Within transition-state theory with Eckart tunneling on PBE0-D3(BJ)//ωB97X-D3(BJ), the bimolecular gas-phase exchange SiH<sub>2</sub>I<sub>2</sub> + SnCl<sub>4</sub> → SiHClI<sub>2</sub> + SnHCl<sub>3</sub> (remark: not checked against measurements) is found to have a log10(k<sub>∞</sub>/cm³ molecule⁻¹ s⁻¹) at 100 °C of -30.4, a log10(k<sub>∞</sub>/cm³ molecule⁻¹ s⁻¹) at 200 °C of -27.3, a log10(k<sub>∞</sub>/cm³ molecule⁻¹ s⁻¹) at 300 °C of -25.3 and a log10(k<sub>∞</sub>/cm³ molecule⁻¹ s⁻¹) at 400 °C of -23.8. the gas-phase reaction SiHF<sub>3</sub> + H<sub>2</sub> → SiH<sub>2</sub>F<sub>2</sub> + HF was studied in transition-state theory with Eckart tunneling on ωB97M-V//ωB97X-D3(BJ) (remark: this method missed its lab check on rates), where its log10(k<sub>∞</sub>/cm³ molecule⁻¹ s⁻¹) at 100 °C equals -47.0, its log10(k<sub>∞</sub>/cm³ molecule⁻¹ s⁻¹) at 200 °C equals -39.5, its log10(k<sub>∞</sub>/cm³ molecule⁻¹ s⁻¹) at 300 °C equals -34.6 and its log10(k<sub>∞</sub>/cm³ molecule⁻¹ s⁻¹) at 400 °C equals -31.1. Within transition-state theory with Eckart tunneling on PW6B95-D3(BJ)//ωB97X-D3(BJ), the gas-phase reaction Ta(CH<sub>3</sub>)<sub>2</sub>(NH<sub>2</sub>)Cl<sub>2</sub> + NH<sub>3</sub> → Ta(CH<sub>3</sub>)(NH<sub>2</sub>)<sub>2</sub>Cl<sub>2</sub> + CH<sub>4</sub> (remark: the same calculation in ωB97M-V missed its lab check on rates) is found to have a log10(k<sub>∞</sub>/cm³ molecule⁻¹ s⁻¹) at 100 °C of -21.9, a log10(k<sub>∞</sub>/cm³ molecule⁻¹ s⁻¹) at 200 °C of -20.4, a log10(k<sub>∞</sub>/cm³ molecule⁻¹ s⁻¹) at 300 °C of -19.2 and a log10(k<sub>∞</sub>/cm³ molecule⁻¹ s⁻¹) at 400 °C of -18.4. the gas-phase oxygen transfer Ir(hfac)(CO) + N2O → IrO(hfac)(CO) + N2 (hfac: hexafluoroacetylacetonate) was studied in transition-state theory with Eckart tunneling on r2SCAN-D4//ωB97X-D3(BJ) (remark: the same calculation in ωB97M-V missed its lab check on rates; needs a change of spin, so may be far slower; overstated, as the saddle lies below the reactants; strong spin-orbit coupling is left out; a far lower saddle may exist), where its log10 of the singlet-channel high-pressure limiting rate coefficient in cm³ molecule⁻¹ s⁻¹ at 100 °C equals -10.3, its log10 of the singlet-channel high-pressure limiting rate coefficient in cm³ molecule⁻¹ s⁻¹ at 200 °C equals -10.9, its log10 of the singlet-channel high-pressure limiting rate coefficient in cm³ molecule⁻¹ s⁻¹ at 300 °C equals -11.3 and its log10 of the singlet-channel high-pressure limiting rate coefficient in cm³ molecule⁻¹ s⁻¹ at 400 °C equals -11.5. Within transition-state theory with Eckart tunneling on r2SCAN-D4//ωB97X-D3(BJ), the gas-phase protolysis Pt(CH3)3Cp + N2H4 → Pt(NH2NH)(CH3)3 + CpH (remark: the same calculation in ωB97M-V missed its lab check on rates) is found to have a log10(k<sub>∞</sub>/cm³ molecule⁻¹ s⁻¹) at 100 °C of -25.8, a log10(k<sub>∞</sub>/cm³ molecule⁻¹ s⁻¹) at 200 °C of -22.7, a log10(k<sub>∞</sub>/cm³ molecule⁻¹ s⁻¹) at 300 °C of -21.3 and a log10(k<sub>∞</sub>/cm³ molecule⁻¹ s⁻¹) at 400 °C of -20.3. the addition channel of the gas-phase WOF<sub>4</sub> + HBr reaction leading to W(OH)BrF<sub>4</sub> was studied in transition-state theory with Eckart tunneling on PW6B95-D3(BJ)//ωB97X-D3(BJ) (remark: not checked against measurements; may be far slower at low pressure), where its log10(k<sub>∞</sub>/cm³ molecule⁻¹ s⁻¹) at 100 °C equals -24.6, its log10(k<sub>∞</sub>/cm³ molecule⁻¹ s⁻¹) at 200 °C equals -22.2, its log10(k<sub>∞</sub>/cm³ molecule⁻¹ s⁻¹) at 300 °C equals -20.6 and its log10(k<sub>∞</sub>/cm³ molecule⁻¹ s⁻¹) at 400 °C equals -19.4. the vapor-phase oxidative addition (OA) step Mo(CO)5 + H2S → MoH(SH)(CO)5 was studied in transition-state theory with Eckart tunneling on CCSD(T)//ωB97X-D3(BJ) (remark: the same calculation in ωB97M-V missed its lab check on rates; overstated, as the saddle lies below the reactants; may be far slower at low pressure; its basis overbinds saddles with such heavy atoms, so the barrier is probably too low), where its log10(k<sub>∞</sub>/cm³ molecule⁻¹ s⁻¹) at 100 °C equals -12.2, its log10(k<sub>∞</sub>/cm³ molecule⁻¹ s⁻¹) at 200 °C equals -12.3, its log10(k<sub>∞</sub>/cm³ molecule⁻¹ s⁻¹) at 300 °C equals -12.3 and its log10(k<sub>∞</sub>/cm³ molecule⁻¹ s⁻¹) at 400 °C equals -12.3. Within transition-state theory with Eckart tunneling on ωB97M-V//ωB97X-D3(BJ), the gas-phase formation of W(OH)2Cl4 and HCl from W(OH)Cl5 and H2O by protonolysis (remark: this method missed its lab check on rates) is found to have a log10(k<sub>∞</sub>/cm³ molecule⁻¹ s⁻¹) at 100 °C of -23.0, a log10(k<sub>∞</sub>/cm³ molecule⁻¹ s⁻¹) at 200 °C of -21.2, a log10(k<sub>∞</sub>/cm³ molecule⁻¹ s⁻¹) at 300 °C of -19.9 and a log10(k<sub>∞</sub>/cm³ molecule⁻¹ s⁻¹) at 400 °C of -19.0.